Simulation summary

With DFT-PBEsol, we obtain for orthorhombic WTiSi2 (Pmn21) (-1.2% biaxial strain in the (010) plane) a calculated bandgap of 0.0 eV.